Relaxed structures from a DFT study of an interstitial O2 molecule in amorphous In-Ga-Zn oxide (In:Ga:Zn = 3:1:2)

They can include metastable forms and reference structures, such as a clean host or a free molecule. Learned potentials proposed many of the starting structures, and made any amorphous part.

A periodic cell (Ga12In36O98Zn24, net moment 2 μB), relaxed in r2SCAN:
170
Lattice="12.8884 0 0 0 12.8884 0 0 0 12.8884" pbc="T T T"
In 10.508 2.08 0.043
Ga 4.196 7.415 0.012
Zn 3.444 1.124 0.06
In 9.166 5.202 0.1
O 3.396 5.808 0.082
O 9.787 10.353 0.243
In 0.567 12.355 0.16
O 9.096 0.323 0.351
O 10.565 6.978 0.357
O 4.345 2.838 0.481
In 6.488 3.023 0.522
O 12.735 9.91 0.483
O 8.591 2.821 0.799
O 4.812 10.454 1.139
O 1.95 1.062 1.246
O 0.507 7.217 1.185
O 0.281 4.508 1.366
O 7.948 7.586 1.404
Zn 11.205 10.819 1.422
Ga 5.686 12.255 1.447
In 6.425 9.136 1.479
In 0.315 2.424 1.594
Zn 6.506 6.041 1.639
O 7.37 11.391 1.638
O 5.069 7.405 1.685
In 1.432 9.077 1.666
Ga 8.404 1.32 1.911
O 12.35 12.434 1.917
O 6.548 1.131 2.018
In 11.777 6.027 1.962
O 9.802 5.176 2.114
O 2.154 11.025 2.082
O 11.143 2.234 2.212
O 6 4.231 2.231
Zn 4.154 3.593 2.341
O 3.028 5.051 2.789
Zn 2.935 0.961 2.945
O 4.578 12.435 2.963
In 9.039 6.991 3.164
O 11.058 7.59 3.242
O 2.836 8.529 3.186
In 3.988 10.38 3.173
O 10.494 10.952 3.234
O 9.141 0.376 3.296
Zn 11.076 0.451 3.336
O 6.048 9.686 3.448
O 1.154 2.534 3.491
In 8.424 11.087 3.467
In 0.741 11.733 3.509
O 8.286 2.966 3.576
In 3.867 6.726 3.613
O 0.218 9.683 3.642
In 10.268 3.718 3.662
O 7.086 6.347 3.714
O 4.185 2.23 3.813
In 1.305 4.629 3.842
O 12.128 4.934 3.877
In 5.777 0.799 4.078
In 6.8 4.217 4.204
O 8.748 9.005 4.196
O 2.22 0.025 4.476
In 11.057 9.394 4.453
O 1.74 6.587 4.737
O 12.386 0.101 4.794
O 9.712 5.615 4.783
In 6.755 8.318 4.805
O 7.285 12.184 4.803
Zn 8.503 1.458 4.893
Zn 11.538 6.452 4.924
In 1.54 8.765 4.999
O 5.014 4.699 5.114
O 10.256 2.193 5.246
O 3.55 10.244 5.249
In 0.961 1.75 5.391
O 4.801 7.448 5.372
Zn 3.781 3.257 5.537
O 6.69 1.953 5.574
O 1.957 3.912 5.781
O 11.971 8.049 5.858
O 1.098 10.593 6.241
Zn 8.668 5.834 6.285
In 2.962 11.975 6.26
O 7.353 7.165 6.448
Ga 6.662 11.503 6.41
O 5.154 12.621 6.436
Zn 4.253 8.956 6.525
O 6.447 9.698 6.489
O 10.841 10.547 6.473
O 7.373 4.467 6.735
In 2.125 5.987 6.699
O 12.564 2.793 6.775
O 11.433 5.226 6.828
In 5.66 5.832 6.784
In 12.534 12.034 6.75
O 2.227 8.146 6.931
O 1.457 0.511 7.004
Ga 10.839 2.169 6.958
Ga 5.666 1.454 7.058
O 3.978 2.107 7.127
Zn 10.945 8.685 7.375
O 10.426 5.552 7.459
Zn 9.702 11.766 7.463
O 11.07 0.451 7.667
O 3.853 5.602 7.747
O 7.835 12.061 7.715
O 9.657 2.978 8.101
In 7.259 8.451 8.091
In 1.064 9.459 8.06
Ga 7.889 3.497 8.198
Ga 0.462 3.67 8.179
O 0.731 5.492 8.168
O 9.395 8.005 8.306
O 4.586 9.034 8.436
O 3.133 11.836 8.421
O 6.57 2.201 8.516
In 2.731 1.157 8.649
O 12.845 11.207 8.735
O 6.224 6.676 8.851
O 12.291 8.484 8.879
O 2.046 3.17 9.066
Zn 4.385 7.258 9.233
Zn 3.143 4.762 9.416
Ga 3.787 10.402 9.354
Zn 12.717 6.572 9.491
O 10.017 11.579 9.463
O 12.19 3.159 9.561
Zn 8.045 11.364 9.582
O 7.42 9.591 9.72
In 11.485 0.359 9.822
O 8.112 4.384 9.798
O 10.944 5.852 9.828
O 0.871 0.769 9.851
Ga 9.806 7.257 9.933
O 2.094 9.721 9.903
O 4.37 1.125 10.094
Ga 5.599 2.503 10.117
In 10.241 3.829 10.056
O 2.924 6.555 10.145
In 11.457 10.23 10.072
Zn 1.272 11.731 10.243
O 4.94 4.221 10.42
In 6.696 5.779 10.736
O 10.079 1.62 10.79
In 0.74 2.529 10.938
O 4.748 10.726 10.871
Zn 2.13 8.076 10.978
O 10.594 8.628 11.04
Zn 5.474 12.591 11.028
Zn 6.116 9.288 11.064
O 8.53 6.855 11.225
O 0.497 6.965 11.32
O 12.241 11.815 11.283
O 7.475 12.199 11.256
Zn 8.317 1.077 11.391
O 6.721 2.119 11.504
O 5.435 7.512 11.525
O 1.91 3.844 11.876
O 2.254 12.024 11.933
O 10.599 4.034 12.117
Zn 3.84 4.179 12.068
In 12.123 8.12 12.497
O 7.317 9.7 12.535
O 12.582 1.594 12.588
In 9.011 8.432 12.627
Zn 3.549 10.741 12.583
O 7.058 5.077 12.748
O 2.846 8.732 12.742
In 1.358 5.624 12.847
O 4.908 12.859 12.825
Ga 8.315 11.443 12.857

A periodic cell (Ga12In36O98Zn24, net moment 2 μB), relaxed in HSE06:
170
Lattice="12.8884 0 0 0 12.8884 0 0 0 12.8884" pbc="T T T"
Ga 4.179 7.397 0.005
Zn 3.461 1.153 0.103
In 10.51 2.106 0.059
In 9.195 5.277 0.067
O 3.37 5.799 0.11
In 0.534 12.413 0.142
O 9.769 10.334 0.239
O 9.129 0.259 0.324
O 10.568 6.998 0.336
O 4.385 2.849 0.491
In 6.532 3.027 0.535
O 12.721 9.886 0.491
O 8.599 2.73 0.864
O 4.806 10.447 1.148
O 0.516 7.214 1.161
O 1.953 1.1 1.277
O 0.221 4.506 1.254
O 7.952 7.591 1.39
Zn 11.197 10.807 1.411
In 6.402 9.114 1.472
Ga 5.666 12.226 1.454
In 0.325 2.46 1.615
Zn 6.518 6.056 1.603
O 7.372 11.397 1.637
O 5.057 7.391 1.675
In 1.423 9.079 1.658
Ga 8.396 1.162 1.844
In 11.796 6.04 1.936
O 12.351 12.422 1.908
O 6.548 1.102 2.021
O 9.821 5.198 2.081
O 2.159 11.005 2.103
O 11.162 2.24 2.218
O 6.002 4.255 2.204
Zn 4.163 3.601 2.351
O 3.031 5.044 2.849
Zn 2.957 0.94 2.971
O 4.577 12.424 2.977
In 9.059 7.011 3.138
O 11.059 7.628 3.185
O 2.808 8.534 3.185
In 3.98 10.372 3.181
O 10.469 10.956 3.223
O 9.114 0.399 3.337
Zn 11.067 0.467 3.346
O 6.003 9.619 3.43
O 1.131 2.568 3.525
In 8.414 11.068 3.469
In 0.74 11.739 3.492
In 10.279 3.751 3.63
In 3.835 6.758 3.6
O 8.294 3.095 3.668
O 7.118 6.371 3.705
O 0.218 9.705 3.666
O 4.213 2.218 3.815
O 12.163 4.964 3.83
In 1.327 4.636 3.923
In 5.808 0.783 4.065
In 6.767 4.282 4.16
O 8.734 9.003 4.181
In 11.06 9.411 4.435
O 2.204 0.015 4.485
O 12.389 0.09 4.794
O 9.762 5.649 4.757
O 1.732 6.604 4.764
In 6.752 8.303 4.803
O 7.187 12.077 4.754
Zn 8.526 1.573 4.893
Zn 11.57 6.498 4.854
In 1.54 8.787 5.01
O 10.309 2.227 5.234
O 5.043 4.671 5.159
O 3.528 10.243 5.25
In 0.944 1.725 5.39
O 4.793 7.426 5.354
O 6.713 1.846 5.604
Zn 3.802 3.229 5.559
O 1.991 3.931 5.82
O 11.941 8.07 5.835
Zn 8.612 5.782 6.173
O 1.1 10.6 6.269
In 2.955 11.968 6.277
O 7.343 7.145 6.444
Ga 6.644 11.461 6.403
Zn 4.261 8.947 6.512
O 6.436 9.653 6.496
O 10.846 10.571 6.454
O 5.141 12.562 6.522
In 2.136 6.013 6.718
O 12.592 2.784 6.788
O 7.368 4.459 6.778
In 5.666 5.818 6.803
In 12.536 12.033 6.753
O 11.388 5.155 6.86
O 2.201 8.159 6.933
O 1.468 0.513 7.001
Ga 10.862 2.18 6.956
Ga 5.689 1.395 7.091
O 4.01 2.073 7.139
O 10.449 5.632 7.428
Zn 10.939 8.717 7.361
Zn 9.711 11.783 7.459
O 11.081 0.462 7.67
O 7.837 12.024 7.684
O 3.861 5.638 7.762
O 9.68 3 8.095
O 0.722 5.503 8.146
In 7.278 8.426 8.088
In 1.056 9.469 8.07
Ga 7.901 3.487 8.222
Ga 0.493 3.678 8.178
O 9.397 8.05 8.323
O 4.54 9.039 8.432
O 3.089 11.84 8.448
O 6.593 2.182 8.535
In 2.74 1.163 8.649
O 12.828 11.216 8.738
O 6.232 6.679 8.863
O 12.282 8.502 8.866
O 2.066 3.168 9.054
Zn 4.38 7.259 9.215
Zn 3.17 4.757 9.43
Ga 3.764 10.404 9.359
Zn 12.702 6.573 9.48
O 10.014 11.578 9.458
O 12.214 3.215 9.572
Zn 8.037 11.346 9.561
O 7.37 9.59 9.695
In 11.478 0.348 9.823
O 8.123 4.371 9.816
O 10.928 5.864 9.823
O 0.855 0.79 9.856
Ga 9.817 7.28 9.932
O 2.074 9.72 9.903
O 4.388 1.123 10.087
Ga 5.623 2.492 10.136
In 10.255 3.841 10.052
In 11.453 10.239 10.065
O 2.954 6.546 10.183
Zn 1.268 11.747 10.24
O 4.963 4.209 10.437
In 6.711 5.776 10.735
O 10.105 1.617 10.801
In 0.73 2.539 10.938
O 4.723 10.716 10.876
Zn 2.131 8.076 10.972
O 10.607 8.644 11.039
Zn 5.457 12.578 11.043
Zn 6.098 9.276 11.06
O 8.536 6.875 11.22
O 7.472 12.185 11.244
O 0.491 6.973 11.307
O 12.226 11.82 11.28
Zn 8.335 1.054 11.383
O 6.743 2.111 11.525
O 5.452 7.49 11.554
O 1.927 3.844 11.836
O 2.212 12.019 11.955
O 10.543 4.026 12.108
Zn 3.852 4.184 12.087
In 12.129 8.121 12.487
O 7.299 9.688 12.542
O 12.585 1.621 12.606
In 9.007 8.44 12.62
Zn 3.529 10.744 12.592
O 7.108 5.065 12.741
O 2.844 8.723 12.744
In 1.346 5.618 12.799
Ga 8.294 11.408 12.838
O 4.882 12.841 12.84
